According to vdW-DF3-opt2, AlGeS3 in P-31m has a volume of 20 A^3/atom.

According to GAM, AlAsIn2N2 in P3m1 ((0001) biaxial strain, ε = -1%) has a volume of 18 A^3/atom.

According to DFT (r2SCAN), Mg4Zn3O7 in R-3m (R-3m order with 14% unlike pairs) has a volume of 9 A^3/atom.

According to rVV10, C6H8N8S8 in C2/m (external pressure of 3 GPa) has a volume of 12 A^3/atom.